Calculations on the reaction Si-O + H2O → Si-OH + H-O of one molecule with one Si-O bond in glassy SiO₂ (one bond selected for low E_product, r = 1.65 Å, θ(Si–O–Si) = 157°, nearest neighbors of attacked Si: 4 O, of leaving O: 2 Si) with r2SCAN+rVV10 (remark: a learned potential made the glass) yield a zero-point correction to the energy of the molecule beside the bond before it reacts (relative to the free gas and the empty glass) of 0.13 eV, a zero-point correction to the transition-state energy (relative to the free gas and the empty glass) of 0.02 eV and a zero-point correction to the reaction energy (from the free gas and the empty glass) of 0.11 eV.
With DFT-HSE06, we obtain for m-phase ZrO₂ (P21/c) containing barium at 6.25% and tungsten at 6.25% of all cations (fully relaxed, single Zr₂₈Ba₂W₂O₆₄ SQS) a mean static permittivity (at fixed strain) of 23.9, a lowest principal static permittivity (at fixed strain) of 19.2, a middle principal static permittivity (at fixed strain) of 24.1 and a highest principal static permittivity (at fixed strain) of 28.4.
Calculations on the reaction Si-O + H2 → Si-H + H-O of one molecule with one Si-O bond in a-SiOCN containing 11 at.% H (Si₄₀O₄₀N₁₈C₁₀H₁₄ cell) (at one 1.66 Å bond picked for a low product, with the attacked Si bonded to 2 O, 1 N and 1 C, and the leaving O to 2 Si at an angle of 172° to the bond, in the product) with r2SCAN+rVV10 (remark: the glass is a bond-switching model) yield a distance from the attacked Si to the leaving O of 3.17 Å, a distance from the attacked Si to the molecule's attacking H of 1.47 Å, a distance from the molecule's attacking H to the transferred H of 2.52 Å and a distance from the leaving O to the transferred H of 0.98 Å.
Calculations on a Zn atom (neighbours O at 1.96, 1.96 and 1.99 Å; H at 1.60 Å; nearest metal Ga at 2.91 Å; 1.6 Å from the defect) at an O vacancy holding two H (charge 0; as two H on metals; the missing O was bonded to 3 In and 1 Zn; nearest metals Zn at 1.9 Å, In at 2.2 Å, In at 2.2 Å, In at 2.3 Å and Zn at 3.0 Å) in amorphous InGaZnO4 with HSE06 ΔSCF on r2SCAN geometries (remark: not checked against measurements; a learned potential made the glass) yield a core-level Zn 2p binding-energy shift (relative to its element's mean in the defect-free film) of 0.43 eV.